Computed values

1. Hf₂PtS₄Se₂ (P3m1): MACE-MPA-0+D3(BJ) (machine-learned potential) energy of formation -1.21 eV/atom
2. YCd₂PO₆ (R3̄): evGW0@r²SCAN calculated band gap 3.95 eV